Computed values

With r2SCAN+rVV10 shifted to the HSE06 gap, we obtain for ordered Cs$_{0.5}$K$_{0.5}$PbCl$_3$ [R3] a refractive index at long wavelengths of 1.88, an electronic permittivity of 3.52, a refractive index at 589 nm of 1.95, a birefringence at long wavelengths of 0.023, a birefringence at 589 nm of 0.025 and a Abbe number of 16.